DFT-r2SCAN predicts that NdIrIn2 (Cmcm) has a states at the Fermi level per eV per atom of its element (Nd 5d) of 0.85, a states at the Fermi level per eV per atom of its element (Ir 5d) of 0.41, a states at the Fermi level per eV per atom of its element (In 5s) of 0.052 and a states at the Fermi level per eV per atom of its element (In 5p) of 0.43. DFT-r2SCAN gives Fr4Rb3F8 (C2/m) a states at the Fermi level per eV per atom of its element (F 2p) of 0.99. r²SCAN+rVV10 gives TaNb2Te4S2 (P3m1) a states at the Fermi level per eV per atom of its element (Ta 5d) of 1.89, a states at the Fermi level per eV per atom of its element (Nb 4d) of 0.83, a states at the Fermi level per eV per atom of its element (Te 5s) of 0.005, a states at the Fermi level per eV per atom of its element (Te 5p) of 0.31 and a states at the Fermi level per eV per atom of its element (S 3p) of 0.18. DFT-r2SCAN gives Ba2Rh3Sn (R-3m) a states at the Fermi level per eV per atom of its element (Ba 5d) of 0.20, a states at the Fermi level per eV per atom of its element (Rh 4d) of 0.57, a states at the Fermi level per eV per atom of its element (Sn 5s) of 0.019 and a states at the Fermi level per eV per atom of its element (Sn 5p) of 0.45.